Computed values

| compound | space group | system | functional | remark | result |
|---|---|---|---|---|---|
| monoclinic HfO2 | - | complex formed by the H interstitial and a missing O atom (H_i–v_O), charge -2, spin 1/2, on the O site with 4 Hf at a mean 2.20 Å, about C1 symmetry, nucleus: Hf with 1 H at 2.05 Å and 6 O at 2.06 to 2.28 Å, 3.22 Å from the atom with the most spin | DD-PBE0 on HSE06 geometries | - | spin-up minus spin-down electron count in the atom's Voronoi cell 0.108 electrons |
| c-Si | - | substitutional vanadium, charge 0, spin 1/2, about D2d symmetry, nucleus: Si with 4 Si at 2.35 to 2.36 Å, 3.88 Å from the atom with the most spin, mean of 8 alike | DD-PBE0 on HSE06 geometries | the ground state is unsure; sensitive to the k-mesh | spin-up minus spin-down electron count in the atom's Voronoi cell 0.001 electrons |
| 4H-SiC | - | substitutional Ti on the Si site (Ti_Si), 4H polytype, charge -1, spin 1/2, on the quasi-cubic site of Si, about C1 symmetry, nucleus: Si with 4 C at 1.84 to 1.90 Å, 3.18 Å from the atom with the most spin, the lower in isotropic coupling's size of 2 such | HSE06 | not fully relaxed; sensitive to the k-mesh | spin-up minus spin-down electron count in the atom's Voronoi cell 0.010 electrons; s-projected spin magnetization within the atom's PAW sphere 0.003 electrons; p-projected spin magnetization within the atom's PAW sphere 0.002 electrons; d contribution to the site's PAW-sphere spin magnetisation 0.001 electrons |
| α-quartz SiO2 | P3221 | complex formed by the F interstitial and substitutional Sn on the Si site (F_i–Sn_Si), charge 0, spin 1/2, about C1 symmetry, nucleus: Si with 4 O at 1.60 to 1.62 Å, 3.81 Å from the atom with the most spin | HSE06 | HSE06, which gave the structure, may spread the hole too far | spin-up minus spin-down electron count in the atom's Voronoi cell 0.000 electrons |
| β-Si3N4 | P63/m | substitutional As on the Si site (As_Si), charge -2, spin 1/2, about C1 symmetry, nucleus: Si with 4 N at 1.70 to 1.75 Å, 2.7 Å from the atom with the most spin | DD-PBE0 on HSE06 geometries | this charge is never the stable one | spin-up minus spin-down electron count in the atom's Voronoi cell 0.033 electrons |